Computed values

HSE run on m-HfO2, complex formed by silicon incorporated on the hafnium sublattice and tungsten incorporated on the hafnium sublattice (Si_Hf–W_Hf), charge 0, spin 1, about C1 symmetry, nucleus: Hf with 7 O at 2.07 to 2.30 Å, 3.33 Å from the atom with the most spin (remark: hardly checked against measurements for such a metal; the isotropic part lacks core polarization) finished: principal ¹⁷⁷Hf hyperfine value (smallest in size) = 12.7 MHz, principal ¹⁷⁷Hf hyperfine value (middle in size) = 13.2 MHz, principal ¹⁷⁷Hf hyperfine value (largest in size) = 14.3 MHz